Calculated properties

* interfacial Re in the Ru(0001)/bcc-Ta(110) coincidence-lattice supercell, energetically preferred site, coverage of one solute per 0.76 nm², surface cells matched 6:5, misorientation 19.5°, Ta in-plane strains 0.2% and -1.8%: r2SCAN (remark: an idealized interface, with no sites tried inside the Ta) d_min(Re-Ru) at the Re solute 2.62 Å, Bader charge on the Re solute atom 0.37 e, Voronoi volume of the Re solute 13.5 Å³